harmonic transition-state theory on optB88-vdW//rev-vdW-DF2 run on bond-breaking step CH3OH* → CH3* + OH* on Ru(10-15) with a pre-adsorbed PhEt layer of 1.8 nm⁻², 1.69 nm² cell, PhEt: ethylbenzene (remark: the same calculation in rev-vdW-DF2 missed its lab check on clean surfaces' barriers; only an estimate, as no saddle converged) finished: log10(kf/s⁻¹) at 200 °C = -1.7, log10(kf/s⁻¹) at 300 °C = 0.9, log10(kf/s⁻¹) at 400 °C = 2.8, common logarithm of the rate constant of the back reaction in s⁻¹ per site, at 300 °C and unit coverages = -10.4, decadic logarithm of the reactive sticking coefficient at 300 °C in the absence of blocking by the layer = -9.2
harmonic transition-state theory on r²SCAN+rVV10//rev-vdW-DF2 run on reaction Ir(MeCp)(cod)* → Ir(cod)* + (MeCp)* on Ir(211) precovered with 7.7 NH per nm², 1.82 nm² cell, cod: 1,5-cyclooctadiene (remark: the same calculation in rev-vdW-DF2 missed its lab check on clean surfaces' barriers; may be too fast, as any rise to the separated fragments isn't counted) finished: log10(kf/s⁻¹) at 200 °C = 7.2, log10(kf/s⁻¹) at 300 °C = 7.6, log10(kf/s⁻¹) at 400 °C = 7.9